DFT results

We ran DFT (r2SCAN) on a neutral Ga vacancy (next to 1 P and 3 Sb) in In2Ga2PSb3 (P3m1) (32-atom cell, from the pure elements) (remark: doubtful) and found that its E_f is 2.64 eV. When Cu substituting for Ni (site 2 of 2) in TiCoNi6 (P4/mmm) (1 in 24) is calculated with DFT-PBEsol, the energy of substitution is 0.34 eV. We ran SOGGA on the (110) surface of ZnGeN2 (I-42d) (8.0 Å film) (remark: doubtful: it includes the strain energy of another functional's geometry) and found that its surface energy γ is 1.91 J m-2. When the (001) surface of ferberite (FeWO4) (P2/c) (9.8 Å film) is calculated with r2SCAN+rVV10, the largest atomic spin magnetic moment is 3.534 μ_B. We ran hybrid DFT (HSE06) on the Ca-La-Pt compound CaLa₃Pt₂ (Pmc2₁) (remark: doubtful: it includes the strain energy of another functional's geometry) and found that its ΔHf is -0.86 eV atom⁻¹. When the Y-Ir compound YIr₅ (P6/mmm) is calculated with DFT (LDA) (remark: doubtful: it includes the strain energy of another functional's geometry), the ΔHf is -0.21 eV atom⁻¹. We ran optB88-vdW on the Sr-Ir-Cd compound Sr₂IrCd₂ (C2/m) (remark: doubtful: it includes the strain energy of another functional's geometry) and found that its ΔHf is -0.29 eV atom⁻¹. We ran hybrid DFT (HSE06) on the (110) surface of Y3ScAg2 (P4/mmm) (7.5 Å film) and found that its electronic density of states near the Fermi level (within about 0.2 eV) is 0.942 states/eV per atom. We ran hybrid DFT (HSE06) on the (111) surface of Cs2ThI6 (Fm-3m) (6.9 Å film) and found that its CBM depth below vacuum is 2.35 eV. When a substitutional chlorine impurity at the selenium site (next to 3 Cr and 1 Cu) in SnCuCr₄Se₈ (tin copper chromium selenide) (I4̄m2) (site fraction 1/16) is calculated with PBEsol+DMFT, the largest persistent d-electron local moment in the paramagnet is 3.539 μ_B and the max. d-shell μ_inst is 3.727 μ_B. When the La-Zn-In compound La₂ZnIn (P4/mmm) is calculated with DFT (r2SCAN), the ΔHf is -0.49 eV atom⁻¹. When a substitutional germanium impurity at the antimony site in ordered Cs₀.₅Na₀.₅CdSb (P3̄m1) (site fraction 1/8) is calculated with DFT-PBEsol, the electronic density of states near the Fermi level (within about 0.4 eV) is 0.270 states/eV per atom. We ran r2SCAN+D3(BJ) on a substitutional bromine impurity at the selenium site (site 1 of 4) in WTaS₂Se₂ (Pm) (site fraction 1/8) and found that its lattice parameter a is 5.732 Å, its length of lattice vector b is 3.310 Å, its cell parameter along the c axis is 12.45 Å, its average distance from the dopant site to its 3 nearest neighbors is 2.597 Å and its relative change in mean atomic volume is -1.635 %. We ran DFT (r2SCAN) on the Ca-La-Zn-Ga compound Ca₂LaZn₂Ga₂ (R3̄m) and found that its volume is 26.1 Å3/atom. When the (1 0 1) face of Mn-Pd compound Mn₂Pd₃ (I4/mmm) (9.0 Å thick) is calculated with DFT (r2SCAN) (remark: not the ground state), the electronic density of states near the Fermi level (within about 0.2 eV) is 0.370 states/eV per atom, the electron spin polarization in an energy window around EF is -23.23 % and the largest atomic spin magnetic moment is 4.411 μ_B. We ran DFT-PBEsol on the (101̄0) face of VGaO₃ (vanadium gallium oxide) (P6₃/mmc) (5.5 Å thick) and found that its electronic density of states near the Fermi level (within about 0.2 eV) is 0.209 states/eV per atom, its electron spin polarization in an energy window around EF is 99.90 % and its largest atomic spin magnetic moment is 1.545 μ_B.